Calculated properties

| formula | symmetry | method | net magnetic moment μ [μB/atom] |
|---|---|---|---|
| O24Sr8Ti7 | P21/c, monoclinic | r2SCAN+U | 0.00 |
| I3Si | Pnma, orthorhombic | HSE06+D3 | 0.00 |